r2SCAN meta-GGA predicts that AlVNb$_6$ (Cmmm) has a CIE L* of 82, an a* (CIELAB colour) of 1, a CIE b* of 6 and a chroma C* of 6.
r2SCAN meta-GGA gives NiPd4 (R-3m) (remark: metallic, and in good metals electrons carry most of the heat) a bulk-to-shear modulus ratio of 2.68, a speed of sound (longitudinal) of 4.93 km/s, a transverse sound velocity of 2.46 km/s, an average acoustic velocity of 2.76 km/s, a characteristic Debye temperature Θ of 339 K and a minimum lattice thermal conductivity of 0.93 W/mK.
r²SCAN+U predicts that NpLiNa$_2$O$_4$ (P2/m) has an E$_{form}$ of -2.6 eV/atom.
r²SCAN+U gives NiRhF4 (P-1) an electron effective mass of 2.80 mₑ.